Compound	Symmetry	System	Method	Remark	Result
Ti2CoRhCu2	C2/m	2 + 2 superlattice	DFT-PBEsol	-	density of states within about 0.4 eV of the Fermi level 0.500 states/eV per atom
rhombohedral Ta3Nb3Pt2	R32, rhombohedral	superlattice with a 1 + 1 repeat	PET-MAD-S 1.6 (machine-learned potential)	-	formation energy -0.41 eV per atom
hexagonal TiNb	P-6m2, hexagonal	superlattice with a 1 + 1 repeat	r2SCAN+rVV10	-	density of states within about 0.4 eV of the Fermi level 1.275 states/eV per atom
C15 GdAl2	-	-	MS1	-	volume 20.4 Å³ per atom
rhombohedral CdCN2	R-3m, rhombohedral	-	DFT (LDA)	-	formation energy -0.10 eV per atom
Co4PdPtNi6	P3m1	1 + 1 superlattice	DFT (LDA)	-	density of states within about 0.4 eV of the Fermi level 1.320 states/eV per atom; spin polarisation near the Fermi level -62.15 %; largest spin moment on one atom 1.745 μB
ZrCrV4C2	Amm2	1 + 1 superlattice	DFT-PBEsol	-	density of states within about 0.4 eV of the Fermi level 0.735 states/eV per atom
monoclinic ScGaInAlN4	Pm, monoclinic	superlattice with a 1 + 1 repeat	DFT-HSE06	doubtful: the cells may differ in a second way, such as a distortion that only some of them made, so their differences needn't come from the stated change	onset of strong absorption (10 per μm) 4.140 eV